First-principles data

Q: What does DFT-PBEsol give for the neutral point defect Oᵢ in Ir₆MoV in P-6m2 (24-atom cell)?
A: The density of states within about 0.4 eV of the Fermi level is 0.530 states/eV per atom.